monoclinic AgMg2InTe4 in P21/m by HSE06 hybrid DFT -> calculated least direct gap 1.15 eV
orthorhombic SmCo2Ni2Sb in Cmmm by r2SCAN meta-GGA -> energy of formation -0.25 eV/atom